Calculated properties

| Crystal | Symmetry | Case | Theory | Computed band gap [eV] |
|---|---|---|---|---|
| TaZr₅Si₄ | P4/m | (001) biaxial strain, ε = +1.2% | DFT-r2SCAN | 0.00 |
| Te2O3F2 | P-1 | +3.6% uniaxial strain along [100] | r2SCANh | 4.60 |
| ordered AlP₀.₅As₀.₅ | R3̄m | at the lattice parameters of Ga₂PAs | DFT-PBEsol | 0.19 |
| C₁₀H₆O₆ | C2/c | - | HISS | 3.55 |